Task: estimate the PET-OMAD-S+D3(BJ) (machine-learned potential) result for Sr3Ca3As4Sb2 (P-62m).
Answer: volume 28.3 Å³ per atom